| crystal | symmetry | case | theory | result | experimental value |
|---|---|---|---|---|---|
| chalcopyrite copper gallium diselenide | - | - | PBE | lattice constant a 5.665 Å; lattice constant c 11.25 Å; density 5.359 g/cm³; mean distance to the nearest neighbour 2.437 Å | a = 5.61 Å (chalcopyrite, 300 K), density 5.56 g/cm³ (chalcopyrite) |
| CrSi2 | P6422 | - | PBE | lattice constant a 4.405 Å; lattice constant c 6.361 Å; density 5.042 g/cm³; mean distance to the nearest neighbour 2.471 Å; shortest distance from Cr to its first shell of neighbours 2.473 Å; longest distance from Cr to its first shell of neighbours 2.547 Å | a = 4.42 Å (γ hP9), density 4.93 g/cm³ (298 K, experimental, not X-ray density) |
| monoclinic Au₄O₃S₃ | C2 | +1% isotropic strain within the (001) plane | LDA | lattice constant a 10.94 Å; lattice constant b 4.541 Å; lattice constant c 8.410 Å; density 9.423 g/cm³; mean distance to the nearest neighbour 2.106 Å; shortest distance from Au to its first shell of neighbours 2.004 Å | - |
| hexagonal ZnPbS₂ | P6̄m2 | - | rev-vdW-DF2 | lattice constant a 3.892 Å; lattice constant c 16.96 Å; density 5.024 g/cm³; mean distance to the nearest neighbour 2.473 Å | - |